[r2SCAN] Nb at the (11-22)[1-100] symmetric tilt grain boundary in hcp Ru, one solute atom per 0.95 nm² (remark: not checked against measurements; the host has moments that may be an artifact): free-surface segregation energy, ΔE_seg^FS, relative to substitutional solute in bulk Ru, for the lowest-energy site on either fracture surface (negative = segregation favored) = -0.45 eV